compound	system	method	remark	result
charge-compensated Y-doped tetragonal ZrO2 (P42/nmc) with Y on 6.25% of cation sites and vacancies on 1.56% of O sites	Zr30Y2O63 SQS supercell, one configuration, matched to the polar phase's (111) plane at -2% biaxial strain, own lowest-energy orientation	GGA-PBEsol	the same calculation in r2SCAN+rVV10 missed its lab check	one third of the trace of the static dielectric tensor at fixed strain 37.9; static ε_zz at fixed strain, z along the film normal and the fourfold axis at about 55° to z 44.5; lowest principal static dielectric constant at constant strain 21.9; ε_2^S (static, ε_1^S ≤ ε_2^S ≤ ε_3^S, principal values) 37.7; ε_max^S (static, largest principal value) 54.0
BF3* → BF2* + F* on Ir(211)	-	r2SCAN+rVV10//rev-vdW-DF2	not checked against measurements	energy of reaction with all species adsorbed separately -0.06 eV